Computed values

[r2SCAN+rVV10] ordered BiTe0.5S2.5 in Cmcm, No. 63: minimum tellurium–sulfur bond distance d_min = 2.35 angstrom, minimum bismuth–sulfur bond distance d_min = 2.59 angstrom
[r2SCAN meta-GGA] Y2Ag3ScS6 in C2/m, No. 12: minimum silver–sulfur bond distance d_min = 2.41 angstrom, minimum scandium–sulfur bond distance d_min = 2.59 angstrom, minimum yttrium–sulfur bond distance d_min = 2.70 angstrom
[r2SCAN meta-GGA] SnB4S7 in Pmn21: minimum boron–sulfur bond distance d_min = 1.89 angstrom, minimum tin–sulfur bond distance d_min = 2.69 angstrom
[r2SCAN meta-GGA] Cr2S3 in P-31c: minimum chromium–sulfur bond distance d_min = 2.38 angstrom
[r2SCAN meta-GGA] ordered Cd0.5Zn0.5S in I-42d, No. 122: minimum zinc–sulfur bond distance d_min = 2.34 angstrom, minimum cadmium–sulfur bond distance d_min = 2.54 angstrom
[r2SCAN meta-GGA] BaY6Si3B6O24F2 in P3m1, No. 156: minimum boron–oxygen bond distance d_min = 1.42 angstrom, minimum silicon–oxygen bond distance d_min = 1.60 angstrom, minimum yttrium–oxygen bond distance d_min = 2.26 angstrom, minimum yttrium–fluorine bond distance d_min = 2.37 angstrom, minimum barium–oxygen bond distance d_min = 2.79 angstrom
[r2SCAN meta-GGA] Ba2Pd(PO4)2 in C2/m, No. 12: minimum phosphorus–oxygen bond distance d_min = 1.51 angstrom, minimum palladium–oxygen bond distance d_min = 2.02 angstrom, minimum barium–oxygen bond distance d_min = 2.63 angstrom
[r2SCAN meta-GGA] ZnSc2GeO6 in R3: minimum germanium–oxygen bond distance d_min = 1.86 angstrom, minimum zinc–oxygen bond distance d_min = 1.98 angstrom, minimum scandium–oxygen bond distance d_min = 2.06 angstrom